| compound | symmetry | system | method | remark | result |
|---|---|---|---|---|---|
| bare TiN(100) surface | - | tricarbonyl(trimethylenemethane)ruthenium adsorbed on a full inhibitor layer of HCOOH (bound by HCOOH → CHO2* + ½ H2; 5.6 per nm²), 1.78 nm² cell | r2SCAN+rVV10 | - | shortest H(molecule)–H(inhibitor) distance 2.14 Å; Ru height of the precursor above the pristine layer's top heavy atom 3.5 Å; net charge of the adsorbed molecule by Bader charge analysis 0.00 e |
| reaction Rh(C2H4)(Cp)* → Rh(Cp)* + C2H4* on Rh(111) | - | - | rev-vdW-DF2 | - | r(Rh···C) of the scissile bond in the transition structure 2.31 Å; magnitude of the TS imaginary frequency with the slab atoms held fixed 62 1/cm; net Bader charge on the adsorbate in the activated complex -0.35 e; zero-point energy contribution to the forward activation barrier -0.08 eV |
| amorphous SiO2 (densified) | - | one NO molecule, at one cell's lowest site, centred 2.58 Å from the nearest atom of the undisturbed glass, closest contact N to O 2.68 Å, at rest | r2SCAN+rVV10 | the glass is a bond-switching model; the search can miss sites where the gas takes an electron or reacts | rigid-host harmonic ω_max of the guest 1970 1/cm; harmonic wavenumber ν̃ of the 2nd highest guest mode in a rigid glass matrix 210 1/cm; 3rd largest harmonic wavenumber of the guest species with the host immobilized 190 1/cm; 4th highest harmonic vibrational wavenumber of the guest in the rigid glass 160 1/cm; 5th highest harmonic vibrational wavenumber of the guest in the rigid glass 130 1/cm; 6th highest harmonic vibrational wavenumber of the guest in the rigid glass 80 1/cm |
| clean Si(111)-(2×2) adatom reconstruction | - | reaction BH3(g) → BH2* + H* (dissociative adsorption; BH2 goes to the Si rest atom and H to the Si adatom) at an adatom and the nearest rest atom (bare Si and bare Si), 1.54 nm² cell | HSE06-D3(BJ)//r2SCAN+rVV10 | not checked against measurements | adsorption energy prior to reaction, negative for binding -1.61 eV; overall reaction energy, from the separated reactants to the product -1.81 eV |
| BN (boron nitride) | F-43m | point defect Sb_{B}, neutral, 1e20 defects/cm³ | r2SCAN + T-matrix and Boltzmann transport | this method missed its lab check | phonon thermal conductivity at 300 K with the defect's mass mismatch but unchanged force constants 328 W/(m·K); lattice thermal conductivity at 300 K with defect scattering from force-constant changes only 294 W/(m·K) |
| neutral hydrolysis of the Si-N bond in the silicon oxynitride cluster model Si(OSiH3)(NH2)2-NHSiH3 in water | - | 3 further explicit waters, in pure water, associative path | PBE0-D3(BJ)/SMD//B3LYP-D4 | this method missed its lab check; in ωB97M-V/SMD it lies below a neighboring minimum, so is no barrier from that side | G(TS2) − G(separated reactants) for H transfer at 25 °C 29.3 kJ/mol; Gibbs free energy of TS3 (H transfer) relative to the separated reactants at 25 °C 27.3 kJ/mol |
| Ru (ruthenium) | P63/mmc | free-standing 1.49 nm thick (0001) film, 7 atomic layers, 300 K, current along [11-20] | r2SCAN meta-GGA | not checked against measurements | ballistic conductance per unit width 30.3 G₀/nm; ballistic electrical conductance divided by cross-section area 1.57 ×10¹⁵ S/m²; bulk-normalized ballistic conductance per area 1.08; (σ/τ)/(σ/τ)_bulk at equal constant τ 0.907 |
| CH3Cl* → CH3* + Cl* on Mo(321) | - | - | harmonic transition-state theory on RPBE//rev-vdW-DF2 | - | log10 of the forward rate constant in s⁻¹ at 200 °C 10.6; log10 of the forward rate constant in s⁻¹ at 300 °C 11.0; log10 of the forward rate constant in s⁻¹ at 400 °C 11.3; log10 of the reverse reaction rate per site in s⁻¹ at unit coverages and 300 °C -13.0; log10 γ at 300 °C, γ = reaction probability per gas-surface collision -2.3 |
| HfO2/SiO2 on a Si(110) substrate | - | Si dangling bond (backed by three Si, a centre of the Pb family) near the interface, 0.9 Å into the Si from interface 1, the upper (110) face of Si against SiO2, Fermi level at the VBM of Si, against H2 molecules | HISS | one site in one model; not checked against measurements | defect formation energy from the H-passivated site, charge state +1 0.40 eV; defect formation energy from the H-passivated site, charge state 0 0.81 eV; defect formation energy from the H-passivated site, charge state -1 2.41 eV |
| SiO2 film on the Si(001) substrate in model 2 | - | Si atom (bonded to 4 Si at 2.33 to 2.36 Å; 2.6 Å from the defect's centre; 6.5 Å into the Si from the interface) at interstitial H (charge -1; 9.1 Å into the Si from the interface) in a stack | HSE06 hybrid DFT | one small model of the interface | ground-state IAO charge of Si -0.01 e |
| gaseous PCl2(OEt)⁻ | - | doublet, anion of: dichloro(ethoxy)phosphine | ωB97X-D3(BJ) | - | zero-point energy E_ZP 1.989 eV |
| amorphous TiO2 surface bearing 4.1 OH groups per nm² | - | reaction O-[C4H12NSi]* + TiCl4 → O-TiCl3* + [C4H12NSi]Cl* at a full inhibitor layer of bis(dimethylamino)dimethylsilane (bound by SiMe2(NMe2)2 + H* → SiC4H12N* + C2H7N; 2.0 per nm²), less one molecule per cell,, 1.46 nm² cell, gas at 10 Pa | transition-state theory on optB88-vdW//r2SCAN+rVV10 | not checked against measurements; one patch of a glass that a learned potential made; the product can fall back, so it assumes a further step that takes 1 s; with estimated vibrations | log10 of the net rate per site in s⁻¹ at 150 °C, ignoring competing reactions -2.2; log10 of the net rate per site in s⁻¹ at 250 °C, ignoring competing reactions -4.1; log10 of the net rate per site in s⁻¹ at 350 °C, ignoring competing reactions -5.5 |
| InGaZnO4 (IGZO) | P2/m | Zn_{Ga}–H_{i} center, Ga and Zn ordered in rows, charge 0, atom: Zn with 5 O at 1.94 to 2.17 Å, part of the defect | HSE06 ΔSCF on r2SCAN geometries | such values missed their lab check, which had only other elements | Zn 2p XPS chemical shift relative to the defect-free host 0.08 eV |
| In at the [001] Σ13 (320) symmetric tilt grain boundary in fcc Cu | - | most stable site, one solute atom per 0.69 nm² | r2SCAN meta-GGA | - | shortest In-Cu distance from the solute 2.71 Å; QTAIM charge of the In solute 0.46 e; V_Vor(In solute) 14.7 Å³ |
| the gas-phase dissociative ionization e⁻ + ZrCl4(NHMe2) → ZrCl4⁺ + HNMe2 + 2 e⁻ | - | - | B2GP-PLYP-D3(BJ)//ωB97X-D3(BJ) | not checked against measurements | thermochemical threshold at 0 K 12.46 eV |
| the aqueous cleavage of the Si-O bond of Si(OSiH3)(OH)2-OSiH3 (a cluster model of SiO2) by H2PO4⁻ | - | 3 further explicit waters, etchant at 1 mol/L, associative path | r2SCAN-D4/SMD//B3LYP-D4 | this method missed its lab check | activation free energy at 25 °C (largest rise from the reactants or any earlier minimum) 46.3 kJ/mol; log10 of the Eyring rate constant per bond (s⁻¹) at 25 °C and 1 M etchant 4.7 |
| ScNiAl2 | Cmcm | - | PBEsol + Boltzmann transport | the same calculation in r2SCAN missed its lab check | a-axis electron mean free path at 295 K, ρλ/ρ_ph 9.31 nm; electron mean free path λ along b at 295 K, from the ρλ product and the phonon-limited resistivity 7.19 nm; phonon-limited electron mean free path at 295 K along the c axis, calculated as ρλ divided by the phonon-limited resistivity 9.04 nm; a-axis electron mean free path at 295 K (current-weighted average) 10.3 nm; electron mean free path along [010], weighted by contribution to the current, at 295 K 8.08 nm; λ_e along c (current-weighted, T = 295 K) 9.67 nm |
| bare Pt(111) | - | reaction HfCp2Me2 → Hf(C5H5)Me2* + C5H5* (HfCp2Me2 = bis(cyclopentadienyl)dimethylhafnium), 1.07 nm² cell | RPBE//r2SCAN+rVV10 | r2SCAN+rVV10 missed its lab check on barriers; a higher saddle may lie on the way; a lower, reacted state exists; its electronic state is in doubt | activation energy E_a referenced to the adsorbed state 0.33 eV |
| W(100) without adsorbates | - | one impact of a neutral 15 eV He atom, incident along the normal, on a line that passes 1.18 Å from W at the top and 1.79 Å from W at the top, slab at 0 K, depths below the host's highest atom, negative above it | r2SCAN molecular dynamics | one trajectory, not a mean | potential energy change at 13.7 fs 6.56 eV; potential energy change at 17.1 fs 8.37 eV; potential energy change at 27.6 fs 5.29 eV; potential energy change at 36.9 fs 3.72 eV; potential energy change at 42.3 fs 0.80 eV; potential energy change at 49.9 fs 0.62 eV |
| Ti2N (dititanium nitride) | P42/mnm | point defect Mo_{Ti}, rich limits set by the pure elements or spontaneous vacancies, ignoring other compounds | optB86b-vdW on r2SCAN geometries | not checked against measurements | heat of solution of bulk molybdenum at the Ti-rich limit 1.26 eV; heat of solution of bulk molybdenum at the N-rich limit -0.92 eV |
| Ti at the coincidence interface of Ru(0001) with β-Si3N4(0001) | - | most stable interstitial site, one solute atom per 1.58 nm², matched at 25:3 surface cells, rotated by 30°, Si3N4 strained by 2.6% and 2.6% | r2SCAN meta-GGA | not checked against measurements; an idealized interface, with no sites tried inside the Si3N4 | dopant or impurity segregation energy, bulk Ru substitutional site as zero (negative if trapped) -1.00 eV |
| (001)-(2×1) surface of Si with a Ge surface layer one atom thick, clean away from the reaction site | - | reaction Ge2H5* → GeH2* + GeH3* (decomposition of an adsorbed fragment; the group's GeH3 moves to a surface Ge atom that is three or more bonds from its site, and its Ge atom bonds to a surface Ge atom that is bonded to its site) at the two atoms of one dimer (Ge-Ge2H5 and Ge-H), 2.36 nm² cell | r2SCAN+rVV10 | other bonds change too | zero-point vibrational energy correction to the barrier height -0.09 eV; zero-point energy correction to the reaction energy -0.04 eV |
| the gas-phase dissociative ionization e⁻ + AlMe2(NMe2) → AlMe2⁺ + NMe2 + 2 e⁻ | - | - | PBE0-D3(BJ)//ωB97X-D3(BJ) | not checked against measurements | thermochemical threshold at 0 K 10.05 eV |
| thermal ALD of iridium on Ir(111) with Ir(CH2CHCH2)3 as the precursor, followed by O2 and then H2 | - | doses: 10 Pa for 2 s then 100 Pa for 10 s then 100 Pa for 10 s, with 5 s purges | a mean-field microkinetic model on r2SCAN+rVV10//rev-vdW-DF2 (worse than guessing on published processes) | this model missed its lab check; the precursor already loosens a ligand as it lands; the model has no sink for the precursor's carbon, so any that stays limits growth | T_min of the ALD window (scan range 50–400 °C) 75 °C |